## Ag2ZnSnS4 (space group I-4), Zn on Ag's site, site 2a at 0 0 0
r²SCAN with HSE06 band edges results
donor level (+1/0) above E<sub>v</sub>: 1.61 eV
donor level (+1/0) below E<sub>c</sub>: 0.03 eV

## CdSn<sub>0.1</sub>Si<sub>0.9</sub>As<sub>2</sub> (space group I-42d), disordered solid solution
r²SCAN+rVV10 results
mixing energy per atom (ΔE<sub>mix</sub>): 3.7 meV atom⁻¹
Ω (regular solution model): 0.165 eV per shared site
density: 5.16 g/cm³
relative volume deviation from Vegard's law: 0.0 %

## CdBeS2 (space group I-42d), Al on Be's site
DD-RSH-CAM results
remark: further charges may be stable
transition level (+1/−1) above E<sub>v</sub>: 3.94 eV
transition level (+1/−1) below E<sub>c</sub>: 0.13 eV

## Sr3ZnPtO6 (space group R-3c), Zn vacancy
r²SCAN with HSE06 band edges results
remark: further charges may be stable
no. of unpaired electrons for defect charge 0: 2
no. of unpaired electrons for defect charge -1: 1
no. of unpaired electrons for defect charge -2: 0.00

## BaZrO3 (space group I4/mcm), F on O's site, site 4a at 0 0 0.25, in the growth that favours it most
r²SCAN with HSE06 band edges results
remark: further charges may be stable
formation energy E<sub>f</sub> of the defect with charge +1 for a Fermi level at the top of the valence band: -3.72 eV
formation energy E<sub>f</sub> of the defect with charge 0 for a Fermi level at the top of the valence band: 0.97 eV

## trigonal bismuth triiodide (space group P-31m), point defect I<sub>i</sub>
r²SCAN+rVV10 with HSE06 band edges results
transition level (+1/−1) above E<sub>v</sub>: 1.55 eV
transition level (+1/−1) below E<sub>c</sub>: 1.33 eV

## Y<sub>0.25</sub>Gd<sub>1.75</sub>O<sub>3</sub> (space group Ia-3), disordered solid solution
r²SCAN results
formation energy per atom: -3.74 eV per atom

## TaNbO<sub>5</sub> (space group C2/c), disordered solid solution
HSE results
bandgap calculated with spin–orbit coupling (SOC): 4.29 eV
calculated lowest direct bandgap: 4.50 eV
calculated bandgap bowing coefficient b: 0.65 eV

## CdS<sub>0.9</sub>Te<sub>0.1</sub> (space group P6<sub>3</sub>mc), disordered solid solution
r²SCAN+rVV10 results
mixing energy per atom (ΔE<sub>mix</sub>): 10.6 meV atom⁻¹
Ω (regular solution model): 0.237 eV per shared site
density: 4.95 g/cm³
relative volume deviation from Vegard's law: -0.2 %

## monoclinic zirconium dioxide (space group P2<sub>1</sub>/c), Al<sub>Zr</sub>-N<sub>O</sub> complex
r²SCAN results
remark: the host may rearrange around Al_Zr–N_O(0)
metastable donor level (+1/0) above E<sub>v</sub>: 1.42 eV
metastable acceptor level (0/−1) above E<sub>v</sub>: 1.88 eV

## monoclinic Au1 Sn3 Sr3(010) surface (space group C2/m), top layer Au1 Sn3 Sr3, then Au1 Sn3 Sr3
r²SCAN results
direction-averaged surface stress (tensile positive): 0.2 N/m

## Ti<sub>0.25</sub>Sc<sub>0.75</sub>Au<sub>4</sub> (space group I4/m), disordered solid solution
r²SCAN results
formation energy per atom: -0.52 eV per atom